DFT results

| Crystal | Space group | Theory | Bulk modulus K [GPa] | observed |
|---|---|---|---|---|
| Cs<sub>2</sub>LiLuI<sub>6</sub> | Fm-3m, No. 225 | r2SCAN+rVV10 | 18 | - |
| Cs2LiLuCl6 | Fm-3m | r2SCAN+rVV10 | 27 | - |
| trigonal potassium fluorogermanate | - | r2SCAN+rVV10 | 39 | - |
| fcc scandium(II) hydride | - | DFT (r2SCAN) | 101 | bulk modulus = 114 GPa |
| KGaGe | P63/mmc | r2SCAN+rVV10 | 35 | - |
| KMgAs | P63/mmc | r2SCAN+rVV10 | 29 | - |